Calculations on an N atom (bonded to 3 Si at 1.69 to 1.75 Å; 2.9 Å from the defect's centre; 3.6 Å into the amorphous Si2N2O from the interface) at an N vacancy (charge +1; 4.6 Å into the amorphous Si2N2O from the interface) in a stack of Si₂N₂O/Si(001) with r2SCAN ΔSCF on HSE06 geometries (remark: atoms' shifts narrowly missed their lab check; one small model of the interface) yield a core-level N 1s binding-energy shift (relative to the same atom without the defect) of 0.94 eV.
Calculations on a complex of an Y-on-Al substitution and a Be-on-Al substitution in aluminium nitride (charge -1, atom: N with 1 Be at 1.74 Å, 2 Al at 1.83 Å and 1 Y at 2.13 Å, 1.7 Å from the defect) with r2SCAN ΔSCF (remark: such values missed their lab check) yield a core-level N 1s binding-energy shift (relative to the perfect crystal) of -1.56 eV, an initial-state part of the N 1s shift (relative to the perfect crystal) of -1.42 eV and a final-state (screening) part of the N 1s shift (relative to the perfect crystal) of -0.14 eV.
Calculations on an N atom (bonded to 2 C and Hf, and to In of the surface; one of 2 alike) of intact adsorbed Hf(NEtMe)4 on clean In₂O₃(111) (bixbyite, space group Ia-3) (θ = 0.56 nm⁻²) with PBEsol ΔSCF on r2SCAN+rVV10 geometries (remark: not checked against measurements) yield a core-level N 1s binding-energy shift (relative to N bonded to 2 C and Hf in gaseous Hf(NEtMe)4) of 0.70 eV.
Calculations on an N atom (bonded to 2 H and N, and to Zr of the surface) of intact adsorbed N2H4 on hydroxylated monoclinic ZrO₂(1̄11) surface (4.5 bridging OH/nm²) (θ = 0.75 nm⁻²) with PBEsol ΔSCF on r2SCAN+rVV10 geometries (remark: not checked against measurements) yield a core-level N 1s binding-energy shift (relative to N bonded to 2 H and N in gaseous N2H4) of -0.52 eV.
Calculations on an N atom (bonded to 2 C and Si) of intact adsorbed SiH3(NiPr2) on clean Ge(100)-p(2×2) with buckled dimers (θ = 0.78 nm⁻²) with HSE06 ΔSCF on r2SCAN+rVV10 geometries (remark: not checked against measurements) yield a core-level N 1s binding-energy shift (relative to N bonded to 2 C and Si in gaseous SiH3(NiPr2)) of -0.24 eV.
Calculations on Ca on Al's site next to N on O's site in alpha-Al2O3 (R-3c) (charge 0, atom: N with 1 O at 1.60 Å, 3 Al at 1.87 to 1.93 Å and 1 Ca at 2.21 Å, part of the defect) with PBEsol ΔSCF on r2SCAN geometries (remark: such values missed their lab check) yield a core-level N 1s binding-energy shift (relative to N on O's site at charge -1) of 3.89 eV.
Calculations on an N atom (bonded to 2 C and Hf; one of 2 alike) of intact adsorbed Hf(NMe2)4 on hydroxylated anatase TiO2(001), with 4.7 terminal OH per nm² (coverage 0.78 per nm²) with HSE06 ΔSCF on r2SCAN+rVV10 geometries (remark: not checked against measurements; the real surface's full reconstruction is left out; at best metastable, as a reacted form is lower) yield a core-level N 1s binding-energy shift (relative to N bonded to 2 C and Hf in gaseous Hf(NMe2)4) of -0.05 eV.
Calculations on an N atom (bonded to 3 Si at 1.70 to 1.78 Å; 1.8 Å from the defect's centre; 3.7 Å into the amorphous Si3N4 from the interface at the N face (000-1) of Al0.25Ga0.75N) at a Si dangling bond (backed by three N) (charge 0; spin moment 1 μB; 5.1 Å into the amorphous Si3N4 from the interface at the N face (000-1) of Al0.25Ga0.75N) in a stack of Si3N4 on the polar faces of Al0.25Ga0.75N with r2SCAN ΔSCF on HSE06 geometries (remark: atoms' shifts narrowly missed their lab check; one small model of the interface; the mean of any spin-split line) yield a core-level N 1s binding-energy shift (relative to the same atom without the defect) of -0.07 eV.
Calculations on a complex of a N-on-O substitution and a N-on-O substitution in rhombohedral perovskite lanthanum aluminium oxide (charge 0, atom: N with 1 N at 1.67 Å, 2 Al at 1.89 to 2.10 Å and 4 La at 2.50 to 2.99 Å, part of the defect) with r2SCAN ΔSCF (remark: such values missed their lab check) yield a core-level N 1s binding-energy shift (relative to N on O's site at charge -1) of 2.22 eV, an initial-state part of the N 1s shift (relative to N on O's site at charge -1) of 2.22 eV and a final-state (screening) part of the N 1s shift (relative to N on O's site at charge -1) of 0.00 eV.
With PBEsol ΔSCF on HSE06 geometries, we obtain for an N atom (bonded to 1 Si at 1.88 Å and 3 Ga at 1.89 to 1.97 Å; bonded to the added Si; 1.6 Å into the GaN from the interface at the Ga face (0001) of GaN) at a Ga dangling bond (backed by three N) with Si in place of the Ga (charge 0; 0.6 Å into the GaN from the interface at the Ga face (0001) of GaN) in a stack of GaN with SiO₂ films on its polar faces (remark: atoms' shifts narrowly missed their lab check; one small model of the interface) a core-level N 1s binding-energy shift (relative to the mean line inside the GaN without the defect) of -0.35 eV, an initial-state part of the N 1s shift (relative to the mean line inside the GaN without the defect) of -0.42 eV and a final-state (screening) part of the N 1s shift (relative to the mean line inside the GaN without the defect) of 0.07 eV.
With r2SCAN ΔSCF on r2SCAN+rVV10 geometries, we obtain for an N atom (in C6H19HfN3; bonded to 2 C and Hf, and to Hf of the surface) of reacted Hf(NMe2)4 (split into C6H19HfN3 (with H from the slab, on Hf and O) and C2H7N (with H from the slab, with no bond to the surface)) on hydroxylated monoclinic HfO₂(1̄11) slab carrying 2.3 terminal OH groups, 2.3 bridging OH groups and 2.3 H₂O molecules per square nanometer of surface (θ = 0.76 nm⁻²) (remark: not checked against measurements; other products may be lower) a core-level N 1s binding-energy shift (relative to N bonded to 2 C and Hf in gaseous Hf(NMe2)4) of -0.15 eV, an initial-state part of the N 1s shift (relative to N bonded to 2 C and Hf in gaseous Hf(NMe2)4) of 0.98 eV and a final-state (screening) part of the N 1s shift (relative to N bonded to 2 C and Hf in gaseous Hf(NMe2)4) of -1.13 eV.
With PBEsol ΔSCF on r2SCAN+rVV10 geometries, we obtain for an N atom (in C8H24N4Zr; bonded to 2 C and Zr, and to Si of the surface; one of 2 alike) of reacted Zr(NMe2)4 (split into C4H12F2N2Zr (with F2 from the slab, with no bond to the surface) and 2 × C2H6N (on Si)) on Si(100)-(2×1):F with F–Si–Si–F dimers (θ = 0.85 nm⁻²) (remark: not checked against measurements; other products may be lower) a core-level N 1s binding-energy shift (relative to N bonded to 2 C and Zr in gaseous Zr(NMe2)4) of 1.51 eV.
Calculations on an N atom (bonded to 5 Ti at 2.01 to 2.20 Å; 2.9 Å from the defect's centre; 2.5 Å into the electrode from the electrode's outer plane) at interstitial O (2.4 Å into the electrode from the electrode's outer plane) in a stack of m-phase HfO₂(010) film between TiN(001) contacts with 7.5 added oxygen atoms per square nanometer with LAK ΔSCF on r2SCAN geometries (remark: atoms' shifts narrowly missed their lab check; one small model of the interface; includes a wider rearrangement of the stack) yield a core-level N 1s binding-energy shift (relative to the same atom without the defect) of -0.20 eV.
Calculations on an N atom (in C2H6N; bonded to 2 C, and to 2 Zn of the surface) of the adsorbed product of the step Sn(NMe2)4 → Sn(NMe2)3* + NMe2* on bare wurtzite ZnO(10-10) (coverage 0.75 per nm²) with r2SCAN ΔSCF on r2SCAN+rVV10 geometries (remark: not checked against measurements; the product may have lower forms) yield a core-level N 1s binding-energy shift (relative to N bonded to 2 C and Sn in gaseous Sn(NMe2)4) of -0.38 eV, an initial-state part of the N 1s shift (relative to N bonded to 2 C and Sn in gaseous Sn(NMe2)4) of 0.92 eV and a final-state (screening) part of the N 1s shift (relative to N bonded to 2 C and Sn in gaseous Sn(NMe2)4) of -1.30 eV.
With RPBE ΔSCF on r2SCAN+rVV10 geometries, we obtain for an N atom (bonded to C and Ta) of intact adsorbed Ta(NtBu)(NEt2)3 on bare NiSi(010), in the setting Pnma, whose b is the shortest axis (coverage 0.44 per nm²) (remark: not checked against measurements; the thin slab distorts; the surface is metastable, as it has a lower form; a charge-transfer final state, so the main line may lie higher) a core-level N 1s binding-energy shift (relative to N bonded to C and Ta in gaseous Ta(NtBu)(NEt2)3, after adding the adsorbate-free surface's work function) of 0.28 eV.
Calculations on an N atom (in a molecule with no bond to the surface; bonded to 2 H and N; accepting an H bond from O) of intact adsorbed N2H4 on α-cristobalite SiO2(101) with 2.4 OSiMe3 and 2.4 OH per nm² (coverage 0.61 per nm²) with r2SCAN ΔSCF on r2SCAN+rVV10 geometries (remark: not checked against measurements; one of several forms of this termination) yield a core-level N 1s binding-energy shift (relative to N bonded to 2 H and N in gaseous N2H4) of -0.96 eV, an initial-state part of the N 1s shift (relative to N bonded to 2 H and N in gaseous N2H4) of 0.47 eV and a final-state (screening) part of the N 1s shift (relative to N bonded to 2 H and N in gaseous N2H4) of -1.43 eV.
Calculations on a complex of a Ge-on-Ga substitution and an Al-on-Ga substitution in gallium mononitride (charge +1, atom: N with 1 Ge at 1.89 Å, 1 Al at 1.94 Å and 2 Ga at 2.00 Å, 1.9 Å from the defect) with HSE06 ΔSCF on r2SCAN geometries (remark: such values missed their lab check) yield a core-level N 1s binding-energy shift (relative to the perfect crystal) of 0.91 eV.
Calculations on an N atom (bonded to 2 C and Sn) of intact adsorbed Sn(NMe2)4 on clean MgO(100) (θ = 0.71 nm⁻²) with r2SCAN ΔSCF on r2SCAN+rVV10 geometries (remark: not checked against measurements) yield a core-level N 1s binding-energy shift (relative to N bonded to 2 C and Sn in gaseous Sn(NMe2)4) of -1.23 eV, an initial-state part of the N 1s shift (relative to N bonded to 2 C and Sn in gaseous Sn(NMe2)4) of -0.52 eV and a final-state (screening) part of the N 1s shift (relative to N bonded to 2 C and Sn in gaseous Sn(NMe2)4) of -0.71 eV.
Calculations on an N atom (in C6H16NSi; bonded to 2 C and Si) of reacted SiH3(NiPr2) (split into C6H16NSi (on Cu) and H (on Cu)) on bare Cu(100) (coverage 0.99 per nm²) with PBEsol ΔSCF on r2SCAN+rVV10 geometries (remark: not checked against measurements; other products may be lower) yield a core-level N 1s binding-energy shift (relative to N bonded to 2 C and Si in gaseous SiH3(NiPr2), after adding the adsorbate-free surface's work function) of -1.07 eV.
Calculations on an N atom (bonded to 2 C and Hf; one of 2 alike) of intact adsorbed Hf(NEtMe)4 on bare (111)-oriented aluminum surface (θ = 0.69 nm⁻²) with PBEsol ΔSCF on r2SCAN+rVV10 geometries (remark: not checked against measurements; the hole is probably overscreened in this small cell) yield a core-level N 1s binding-energy shift (relative to N bonded to 2 C and Hf in gaseous Hf(NEtMe)4, after adding the adsorbate-free surface's work function) of -0.08 eV.
With r2SCAN ΔSCF on r2SCAN+rVV10 geometries, we obtain for an N atom (in C9H17HfN2; bonded to 2 C and Hf; N-C 1.45 to 1.46 Å, N-Hf 2.04 Å) of reacted HfCp(NMe2)3 (split into C9H17HfN2 (on O) and C2H6N (on Sn)) on pristine rutile SnO₂(110) (θ = 0.78 nm⁻²) (remark: not checked against measurements; other products may be lower) a core-level N 1s binding-energy shift (relative to N bonded to 2 C and Hf in gaseous HfCp(NMe2)3, a mean over 3 such atoms) of 1.04 eV, an initial-state part of the N 1s shift (relative to N bonded to 2 C and Hf in gaseous HfCp(NMe2)3, a mean over 3 such atoms) of 2.16 eV and a final-state (screening) part of the N 1s shift (relative to N bonded to 2 C and Hf in gaseous HfCp(NMe2)3, a mean over 3 such atoms) of -1.12 eV.